Task: estimate the HSEsol result for monoclinic HfSeTe (Cm) (remark: doubtful: the average over energy may be far from the value at the Fermi level itself, and can even change the other way).
Answer: DOS within ~0.4 eV of EF 0.084 states/eV per atom

Q: What does HSEsol give for orthorhombic Ba2Pt5Ga4 (Fmmm)?
A: The DOS within ~0.4 eV of EF is 0.296 states/eV per atom.

Q: What does r2SCAN-L give for orthorhombic ZrFeNi2Pd2 (Imm2)?
A: The DOS within ~0.4 eV of EF is 0.889 states/eV per atom, the spin polarisation near the Fermi level is -47.99 % and the largest on-site spin moment is 2.929 Bohr magnetons.

Task: estimate the LAK result for W substituting for Mo (W_{Mo}) in C15 ZrMo2 (Fd-3m) (with 25% tungsten).
Answer: DOS within ~0.4 eV of EF 0.513 states/eV per atom

Task: estimate the HISS result for Rb substituting for Ba (Rb_{Ba}) in hexagonal BaAuGe (P63/mmc) (with 12.5% rubidium).
Answer: DOS within ~0.4 eV of EF 0.536 states/eV per atom

Q: What does HSE06 give for Li substituting for Zn (Li_{Zn}) (site 1 of 2) in hexagonal Cu13Zn3 (P-6m2) (1/9 substitution)?
A: The DOS within ~0.4 eV of EF is 0.222 states/eV per atom.

Task: estimate the BLYP result for rhombohedral MoAl5 (R-3c).
Answer: DOS within ~0.4 eV of EF 0.261 states/eV per atom

Q: What does HSE06 give for trigonal LaPdCd (P31m)?
A: The DOS within ~0.4 eV of EF is 0.591 states/eV per atom.

Task: estimate the r2SCAN+SOC result for Cu substituting for Ag (Cu_{Ag}) (site 1 of 2) in monoclinic Pt5Ag3 (C2/m) (1/9 substitution).
Answer: DOS within ~0.4 eV of EF 0.817 states/eV per atom

Q: What does optB88-vdW give for monoclinic Zr3Nb2CN4 (Cm)?
A: The DOS within ~0.4 eV of EF is 0.354 states/eV per atom.

Q: What does optPBE-vdW give for tetragonal ZrTiPd2Cu2Al2 (P-4m2)?
A: The DOS within ~0.4 eV of EF is 0.462 states/eV per atom.

Q: What does r2SCAN give for Mo substituting for In (Mo_{In}) in L12 Pt3In (Pm-3m) (1/8 substitution)?
A: The DOS within ~0.4 eV of EF is 0.570 states/eV per atom.

Q: What does HSE06 give for Zn substituting for Pt (Zn_{Pt}) in trigonal Pt2Al3 (P-3m1) (with 8.33% zinc)?
A: The DOS within ~0.4 eV of EF is 0.153 states/eV per atom.

Q: What does LDA give for Si3C (Cmcm)?
A: The DOS within ~0.4 eV of EF is 0.119 states/eV per atom.

Task: estimate the PBEsol result for a neutral vacancy on the C sublattice (V_{C}) (next to 3 Mo and 3 Nb) in trigonal TaNbMo2C2 (P3m1) (cell size N_atoms = 24).
Answer: DOS within ~0.4 eV of EF 0.536 states/eV per atom

Task: estimate the AM05 result for a neutral vacancy on the Fe sublattice (V_{Fe}) in cubic MgFeIr2 (Fm-3m) (cell size N_atoms = 32).
Answer: DOS within ~0.4 eV of EF 0.753 states/eV per atom, spin polarisation near the Fermi level 32.68 %, total spin moment ms of the cell 27.1 Bohr magnetons and largest on-site spin moment 3.044 Bohr magnetons